Simulation summary

r²SCAN + SOC gives InSbO4 (Cmmm) a spin-orbit-induced spin splitting in the valence band of 0.00 meV, an α (VB spin splitting) of 0.00 eV Å, a conduction-band spin splitting Δc of 0.00 meV and a spin-splitting coefficient αCB of 0.00 eV Å.

r2SCAN meta-GGA predicts that FH2KMg (No. 123) has an E_form of -1.4 eV atom⁻¹.

r2SCAN meta-GGA gives AsO6ScSr2 (No. 225) a pressure coefficient of the band gap dE_g/dP of 52.1 meV/GPa, a calculated slope of Eg versus the natural logarithm of volume of -8.99 eV, a calculated V(∂Eg^dir/∂V) of -9.14 eV and a bulk modulus of 172 GPa.

r²SCAN+U gives TlNpSbO6 (Imma) an O 2p orbital occupancy per atom of 4.7 and an occupied O 2p band center relative to the valence band maximum of -2.20 eV.

r2SCAN meta-GGA predicts that Cu3NiY3 (No. 12) has a main component Vzz of the EFG tensor at Ni of -4.14 ×10²¹ V/m², a ηQ(Ni) of 0.72, a magnitude of CQ(Ni) of 16.2 MHz and a highest zero-field quadrupole resonance frequency of the Ni nuclei of 8.79 MHz.

HSE06 hybrid DFT predicts that AuC2SbSc4 (No. 187) has a calculated electronic band gap of 0.0 eV.

r2SCAN meta-GGA predicts that BaNpO6Pd (No. 163) has an average volume per atom of 16 Å^3/atom.

r²SCAN+rVV10 predicts that C8H2Mn2O6 (No. 148) has a me* (∥ ab) of 28 m_0 and an electron effective mass along [001] of 17 m_0.

r2SCAN meta-GGA predicts that AgAl2Au4Mg (No. 166) has an Ag 4d partial density of states at the Fermi level per eV per Ag atom of 0.056, an Au 5d partial density of states at the Fermi level per eV per Au atom of 0.069 and an Al 3p partial density of states at the Fermi level per eV per Al atom of 0.37.

r2SCAN meta-GGA predicts that BaH4I2O10·2H2O (C2/c) has a pressure coefficient of the band gap dE_g/dP of 44.1 meV/GPa, a calculated slope of Eg versus the natural logarithm of volume of -1.90 eV, a calculated V(∂Eg^dir/∂V) of -1.94 eV and a bulk modulus of 42.9 GPa.

r2SCAN meta-GGA gives AgAl3Mg (No. 11) a reflectance at 450 nm of 78 %, a reflectance at 550 nm of 77 %, a reflectance at 633 nm of 77 % and a reflectance at 650 nm of 77 %.

r2SCAN meta-GGA predicts that O4SiZn2 (No. 62) has an E_form of -2.2 eV atom⁻¹. As measured, O4SiZn2 (R-3) has a formation enthalpy of -1636.7 kJ/mol, or -2.4233 eV/atom (298 K).

r2SCAN meta-GGA predicts that As2CrSc (No. 166) has an average volume per atom of 18 Å^3/atom.

r2SCAN meta-GGA gives Al4Ge2La2Pd (No. 139) an unscreened Drude plasma frequency ħω_p of 3.67 eV, a lowest principal unscreened plasma frequency of 1.96 eV, a lowest-energy plasmon of 14.40 eV, a solar absorptance αs (opaque) of 49 %, a visible light transmission (VLT) through a 10 nm film of 28 % and a hyperbolic bandwidth of 0.12 eV.

r²SCAN+rVV10 predicts that F8Sn3 (No. 14) has an elastic constant C46 of -5.4 GPa.

r2SCAN meta-GGA predicts that ordered Ta0.2Nb0.8Ir (No. 123) has a Ta–Ir nearest-neighbor distance of 2.78 Å and a Nb–Ir nearest-neighbor distance of 2.80 Å.